Calculated properties

[DFT-r2SCAN] Ni3PdO (Pm-3m): calculated band gap E_g = 0.00 eV
[r2SCAN+rVV10] TiSiTe3 (R-3): m_e* = 3.10 mₑ
[DFT-r2SCAN] Nb5Sn2Ge (I4/mcm): real dielectric function ε_1(633 nm) = 1.1, imaginary part of the dielectric constant at a wavelength of 633 nm = 23
[DFT-r2SCAN] Ta5Mn4Ni (P4/mmm): elastic constant C11 = 435 GPa, elastic constant C12 = 138 GPa, elastic constant C13 = 166 GPa, elastic constant C33 = 404 GPa, elastic constant C44 = 91.7 GPa, elastic constant C66 = 92.1 GPa
[r2SCAN+U+rVV10] CsCo2InCl8 (R-3): minimum Co–Cl interatomic distance = 2.20 Å, minimum In–Cl interatomic distance = 2.53 Å, minimum Cs–Cl interatomic distance = 3.65 Å
[r2SCAN+U shifted to the HSE06 gap] CrP4O12 (C2/c): static refractive index n(0) = 2.38, electronic dielectric constant = 5.69, optical constant n at 589 nm = 1.35, Δn (long-wavelength limit) = 0.865, refractive-index anisotropy at 589 nm = 0.746, direct absorption edge (α = 1 μm⁻¹) = 0.74 eV
[DFT-r2SCAN] SrCu3 (Pmmn): closest Cu–Cu contact distance = 2.44 Å, minimum Sr–Cu interatomic distance = 3.01 Å
[r2SCAN+U] MgV2O2F6 (P1): enthalpy of formation = -3.07 eV atom⁻¹
[DFT-r2SCAN] Y8GeSe4S3 (R-3m): (ρλ)_max (worst transport axis) = 31.7 ×10⁻¹⁶ Ω m²
[r2SCAN+U] Gd2MgCoO6 (R-3): enthalpy of formation = -2.82 eV atom⁻¹
[DFT-r2SCAN] CaMg9Pd3 (C2/m): avg. Bader charge (Ca) = 1.33 e, avg. Bader charge (Mg) = 1.14 e, avg. Bader charge (Pd) = -3.88 e
[DFT-r2SCAN] CaMgRhIn3 (Pmma): mean Ca Bader volume = 15.2 Å^3, mean Mg Bader volume = 6.6 Å^3, mean Rh Bader volume = 25.5 Å^3, mean In Bader volume = 28.8 Å^3
[DFT-r2SCAN] W2Rh3Zn (P4/mmm): (ρλ)_max (worst transport axis) = 12.1 ×10⁻¹⁶ Ω m²
[r2SCAN+rVV10] Ca2SnAs2 (P4/mbm): volume-normalized absorption cross section of a small nanosphere in water (400–700 nm) = 12 μm²/μm³, volume-normalized absorption cross section of a small nanosphere in water (700–1350 nm) = 11 μm²/μm³
[DFT-r2SCAN] VGa2Al8 (C2/m): avg. Bader charge (V) = 0.31 e, avg. Bader charge (Ga) = -0.85 e, avg. Bader charge (Al) = 0.17 e
[DFT-HSE06] C19H16BrOP (P2_1): calculated band gap E_g = 4.15 eV